Compound & Space group & Case & Method & Remark & Result \\
\hline
SnSi₆CGe₆ & Cm & - & r2SCAN & - & N(E) within ~0.4 eV of EF 0.068 states/eV per atom \\
Nb4ZnC2P & P-6m2 & Ga substituting for Zn, 1 in 4 & HSE06 & - & ΔE_sub -0.8 eV \\
(001)-oriented TiTaB₃ surface & Cmcm & thickness t = 9.2 Å & HSE06 & - & theoretical VBM–CBM gap 0.0 eV \\
Sn₃GeSi₂N₈ & R3m & As_N (next to 2 Si and 2 Sn), 1 in every 16 substituted & PBEsol & - & ΔE_sub 3.2 eV \\
(001)-oriented CoPTe surface & P2₁3 & thickness t = 11.5 Å & r²SCAN+rVV10 & doubtful: it includes the strain energy of another functional's geometry & surface formation energy 1.1 J m-2 \\
(100)-oriented CuNiO₂ surface & C2/m & thickness t = 4.8 Å & r2SCAN & doubtful & average nearest-neighbour interatomic distance 1.974 Å; slab thickness between the outermost nuclei 2.861 Å; separation of the closest pair of atoms 1.956 Å \\
AlTiTaO₆ & P4₂nm & - & r2SCAN & - & a-axis lattice constant 4.578 Å; lattice constant c 8.880 Å \\
Ag₂AlGaS₄ & C2/m & - & PET-OMAD-S (machine-learned potential) & - & volume per atom 20 Å³/atom \\